Calculated properties

formula  space group  method  remark  formation energy per atom [eV atom⁻¹]
Hf2NbCr3N6  No. 156  PET-OMat-S (machine-learned potential)  -  -0.98
AlZnPSe  No. 160  WC  -  -0.59
Ni3Cu3Co  No. 44  HSE06  doubtful: it includes the strain energy of another functional's geometry  0.05
Cd2Be2SeTe3  P3m1  HSE06  -  -0.44
CSe2 (carbon diselenide)  No. 64  PET-OMat-S (machine-learned potential)  doubtful: it includes the strain energy of another functional's geometry  0.66
Mg6GeO8  Fm-3m  MACE-MPA-0 (machine-learned potential)  -  -2.65
Al2Cu3Ti  No. 194  SevenNet-0 (machine-learned potential)  -  -0.28
MoTa3Si2  No. 42  r2SCAN  -  -0.52